First-principles data

Within binary-encounter-Bethe (BEB) theory on Hartree-Fock orbitals with an ωB97M-V threshold, gaseous SbH2(SMe) (name: dihydrido(methanethiolato)antimony) (remark: this method missed its lab check) is found to have a maximum total electron-impact ionization cross section of 12.3 Å². a parallel bilayer of H-WTe2 on PtS2 in AbC BcB stacking (sites lettered from the bottom, anions in capitals, strained to a common lattice) was studied in rev-vdW-DF2 (remark: not checked against measurements; sensitive to the choice of valence shells), where its energy relative to AbC AbA stacking equals -13.68 meV per unit cell and its spacing of the atomic planes bounding the van der Waals gap equals 3.144 angstrom. Within DD-RSH-CAM, interstitial Cu in Mg3CdTe4 (P-43m) (an ordered alloy) (remark: a lower state may be missing; a further charge may be stable; this method missed its lab check) is found to have a q_max (stable charge states) of 1 e and a minimum stable charge state of -1 e. interstitial H near the interface of amorphous HfO2 on amorphous SiO2 (1.8 Å into the amorphous HfO2 from interface 1, bonded to 1 O at charge +1, bonded to 2 Hf at charge -1, Fermi level at the VBM of amorphous HfO2, against H2 molecules) was studied in r²SCAN (remark: one site in one model; its depth differs with its charge; not checked against measurements), where its E_form(q = +1) equals -2.32 eV.